First-principles data

r2SCAN+rVV10 predicts that Tb5Se4 (R-3m, #166) has a volume of 25 Å³/atom.
r2SCAN predicts that a SrPdTl2(170) slab (Cmcm, #63) has a work function of 3.2 eV.
r2SCAN+rVV10 gives SrZr4Se8 (R-3m, #166) a formation energy of -1.7 eV/atom.
the study of adsorption in the RPA (on RPBE's orbitals and structures) gives an YPt2Al2(001) slab (I4/mmm, #139) (sites: 2) an energy of CO on one atom less that at its best other site, in the RPA of 0.27 eV.
r2SCANh gives RuSi2 (Cmce, #64) a formation energy of -0.7 eV/atom. Measurements on RuSi2 (phase not stated) find a formation enthalpy of -16 kcal/mol (298 K).
r2SCAN gives interstitial P in Ta4Nb2C5 (C2/m) a binding energy of one added P atom of -1.67 eV, a volume that one added P atom takes up of 13.2 Å³ and a change of the cell's net moment with one P atom added of 0.00 μB.
r2SCANh predicts that Sc17AlIr6O36 (P1, #1) has a net magnetic moment of 0.0 μB/atom.
LDA predicts that HfZr2N (Cmc2_1, #36) has a density of 9.20 g/cm³, an energy above competing phases of 26 meV/atom and a states at Fermi level of 0.73 per eV per atom.
the study of adsorption in the RPA (on RPBE's orbitals and structures) predicts that a Ca2MgPd2(112) slab (Immm, #71) has an energy of CO on one atom less that at its best other site, in the RPA of -0.05 eV and an energy of H on one atom less that at its best other site, in the RPA of -0.05 eV.
r2SCAN gives Ti2ZnN (R-3m, #166) a density of 5.63 g/cm³, an energy above competing phases of 41 meV/atom, a cohesive energy of 5.04 eV/atom and a states at Fermi level of 0.61 per eV per atom.
r2SCAN predicts that MnAu3(BrO3)6 (P-1, #2) has a density of 5.25 g/cm³, an energy above competing phases of 403 meV/atom and a cohesive energy of 2.49 eV/atom.
r2SCAN+rVV10 predicts that Li2ZrI6 (P-31m) has a net magnetic moment of 0.0 μB/atom.